First-principles data

- isolated slab with 5 metal-atom layers built from bulk P42/nmc ZrO2 in the (101) orientation, orientation given for a 3.6 × 3.6 × 5.2 Å bulk cell, each surface carrying 2 adsorbed H2O per 45 Å²: r2SCAN+rVV10 (remark: not checked against measurements) spacing between cation layers 1 and 2 (counted from the surface, mean of both faces) 3.037 Å, spacing between cation layers 2 and 3 (counted from the surface, mean of both faces) 2.984 Å
- isolated slab with 8 metal-atom layers built from bulk P42/nmc HfO2 in the (112) orientation, indexing cell: 3.6 × 3.6 × 5.2 Å, adsorbate: O (as peroxide), coverage per face: 3 O per 36 Å² cell: r2SCAN+rVV10 (remark: not checked against measurements; it may have no barrier to the lower form; only metastable) spacing between cation layers 1 and 2 (counted from the surface, mean of both faces) 1.749 Å, spacing between cation layers 2 and 3 (counted from the surface, mean of both faces) 1.828 Å, spacing between cation layers 3 and 4 (counted from the surface, mean of both faces) 1.847 Å, spacing between cation layers 4 and 5 (counted from the surface, mean of both faces) 1.750 Å